Simulation summary

| formula | symmetry | system | functional | remark | result |
|---|---|---|---|---|---|
| wurtzite AlN | P63mc | Ge on Al's site next to a vacancy of Al, charge -1, spin 1/2, about Cs symmetry, nucleus: N with 4 Al at 1.88 to 1.93 Å, 2.86 Å from the atom with the most spin, mean of 2 alike | HSE06 | - | ¹⁴N HFC principal value Aii (lowest in magnitude) 2.12 MHz; nitrogen-14 hyperfine interaction tensor eigenvalue with the middle absolute value 2.16 MHz; ¹⁴N HFC tensor principal value of greatest magnitude 8.55 MHz; core-polarization correction to the ¹⁴N Fermi-contact hyperfine coupling -1.94 MHz |
| gas-phase dissociation Se(NEtMe)2⁻ (in loosely held pieces) → Se(NEtMe) + NEtMe⁻ | - | - | ωB97M-V//ωB97X-D3(BJ) | not checked against measurements | ΔE of dissociation at 0 K 1.26 eV |
| β-N₄Si₃ | P6₃/m | nearest-neighbor V_N–Hf_Si pair, 3-fold Si-coordinated N site, mean distance 1.73 Å, total magnetic moment 1 μB for q = 0 and 0 μB for q = -1 | r2SCAN | such values missed their lab check | luminescence band width at 0 K for capture of an electron by the defect with charge 0 0.52 eV; luminescence band width at 0 K for capture of a hole by the defect with charge -1 0.51 eV |
| ZrN | Fm-3m | under a constant hydrostatic pressure of 8 GPa, in tension along [100], other stresses relaxed, stress and strain counted from the hydrostatic state | RPBE | not checked against measurements; in r2SCAN an instability sets in before the peak | ideal strength in tension (first peak of the true stress vs. strain curve) 31.6 GPa; engineering strain corresponding to the ideal tensile strength 12.5 % |